Simulation summary

SOGGA gives Al2NiPtTi2(11-20) (P-6m2) (8.7-Å-thick slab) an electron work function of 4.74 eV.
WC gives Co4Cu2Ni(11-20) (R3m) (3.7-Å-thick slab) an electron work function of 4.27 eV.
r2SCAN meta-GGA predicts that Ca5MnP4 (Cm) (remark: not the ground state; doubtful) has a hole effective mass (harmonic mean over directions) of 0.504 m₀.
r2SCAN meta-GGA gives Be2MgN2(10-11) (P-3m1) (11.4-Å-thick slab) a CBM depth below vacuum of 0.95 eV.
DFT (PBEsol) predicts that Cu3Au-type Ir3Nb(311) (4.7-Å-thick slab) has a surface energy of 3.37 J/m².
HSE06@PBE predicts that an atomically thin sheet of Sb2S3 (antimony(III) sulfide) has a computed E_gap of 1.78 eV.
PET-OMat-S (machine-learned potential) gives Zr2AsN (P4/mmm) a wavenumber of the lowest-lying optical phonon at the Brillouin zone centre (negative if imaginary) of -126.4 1/cm.
PBEsol+SOC gives K2AgVCl6 (P-3m1) a total magnetic moment per atom of 0.20 μB/atom.